Simulation summary

According to PBEsol ΔSCF on r²SCAN+rVV10 geometries, a C atom (bonded to 3 H and Al, and to Hf of the surface) of intact adsorbed AlMe3 on clean monoclinic HfO2(001) surface (surface concentration Γ = 0.95 nm⁻²) (remark: not checked against measurements; the surface is metastable, as it has a lower form; at best metastable, as a reacted form is lower) has a C 1s photoelectron binding-energy shift ΔEb, taking C bonded to 3 H and Al in gaseous (CH3)3Al as zero of -0.31 eV.